DFT results

the reaction SiH4* + F* → SiH3* + HF* on Si-terminated NbSi2(10-12) precovered with 16.3 F per nm², 1.53 nm² cell; harmonic transition-state theory on optB88-vdW//rev-vdW-DF2 (remark: the same calculation in rev-vdW-DF2 missed its lab check on clean surfaces' barriers; the surface itself rearranges; the layer rearranges into a higher form than its reference, and a lower one may exist; the layer has a lower arrangement that the search missed; may include a further rebuilding of the surface; only an estimate, as no saddle converged); log₁₀(k_−1/s⁻¹), reverse step, per site with θ = 1 for each reacting adsorbate, T = 300 °C 0.9
α-aluminum oxide, Rh at the Al position (Rh(Al)), charge +1, spin 1/2, about C1 symmetry, nucleus: O with 3 Al at 1.86 to 2.01 Å and 1 Rh at 1.95 Å, 1.95 Å from the atom with the most spin; DD-PBE0 on HSE06 geometries; a_iso(¹⁷O) -7.05 MHz; ¹⁷O anisotropic hfi parameter (A∥ − a)/2 -10.3 MHz; ¹⁷O NQCC -5.05 MHz; N↑ − N↓ in the atom's Voronoi cell 0.049 electrons
initially bare m-HfO2(-111) after adsorption of 5.3 HBr/nm², reaction HBr(g) → HBr(surface, split or whole), cell area 1.31 nm²; RPBE//r2SCAN+rVV10 (remark: not checked against measurements; a rebuilt layer, which a real surface needn't reach); avg. reaction energy, initial coverage 3.1 nm⁻², final coverage as stated -0.42 eV
amorphous Ga-Zn oxide (Ga:Zn = 1:1), hydroxyl's H at interstitial H (charge -1; with two electrons trapped on metals); r²SCAN (remark: such values missed their lab check, which had only other elements; a learned potential made the glass; some sites may ionize in a larger cell; most sites include a lasting rearrangement of the glass); average absolute value of C_Q(²H) across 33 sites 0.233 MHz; min abs(C_Q) for ²H over 33 sites 0.109 MHz; max. absolute ²H QCC (C_Q, 33 sites) 0.313 MHz; 1σ width of the distribution of ²H quadrupolar coupling (C_Q) magnitudes over 33 sites 0.051 MHz; mean magnitude of the ²H quadrupolar coupling constant C_Q over the 12 sites whose O is bonded to 1 Ga and 1 Zn 0.240 MHz; mean magnitude of the ²H quadrupolar coupling constant C_Q over the 8 sites whose O is bonded to 1 Ga and 2 Zn 0.213 MHz